formula; space group; case; theory; density of states within about 0.2 eV of the Fermi level [states/eV per atom]
Ge; Ia-3; at 1 GPa; revPBE; 0.177